First-principles data

Task: estimate the PET-OMat-S (machine-learned potential) result for Cs2SnI6 in Fm-3m (+2% uniaxial strain along [111], other dimensions held) (remark: without LO-TO splitting).
Answer: highest optical phonon frequency at Γ 149 1/cm